When LaYTl2TeS3 [Pm] is calculated with GGA-PBEsol, the mean high-frequency relative permittivity is 8.235 and the static refractive index n(0) averaged over directions is 2.870.

We ran DD-r²SCANH on KLiS [P6_3/mmc] and found that its calculated lowest direct band-gap energy E_dir is 4.893 eV.

When NbS [P-6m2] is calculated with LDA, the average DOS within approximately ±0.2 eV of the Fermi level is 0.590 states/eV per atom and the average vF is 5.867 10⁵ m/s.

When corundum V2O3 [R-3c] (-1% biaxial strain in the (10-10) plane) is calculated with optB88-vdW+U, the total magnetic moment per atom is 0.80 μB per atom.

When GaAlAs2 [Pmn21] is calculated with r²SCAN, the volume is 22.8 A^3/atom.

When Mg2Cd3Te5 [I-4m2] is calculated with r²SCAN+D3(BJ), the lowest q = 0 optical phonon frequency ν_opt (minus sign if imaginary) is 29.82 cm⁻¹, the mean high-frequency relative permittivity is 6.298 and the static refractive index n(0) averaged over directions is 2.510.

When Cs2NaInBr3Cl3 [Fmm2] is calculated with r²SCAN+D3(BJ), the E_f is -1.93 eV per atom.

We ran GGA-PBEsol on AgAuNi10 [C2/m] and found that its total magnetic moment per atom is 0.46 μB per atom.